Calculated properties

rev-vdW-DF2 predicts that the reaction chain-C6* → 2 CCC* on Rh(211) (chain-C6: a chain of bare carbon atoms) (remark: this method missed its lab check) has an activation energy from the adsorbed reactant of 1.39 eV. r2SCAN+rVV10//rev-vdW-DF2 predicts that Hf(NH)I* → Hf(NH)* + I* on Hf/N-terminated HfN(100) (remark: the same calculation in rev-vdW-DF2 missed its lab check; the program warned about an electronic state; close to its periodic image, so may depend on the cell's size) has an activation energy from the adsorbed reactant of 0.83 eV.